Nb3 Se2 in I4/mmm by r2SCAN+rVV10, quasi-harmonic to first order -> Grüneisen γ (300 K, r²SCAN) 0.61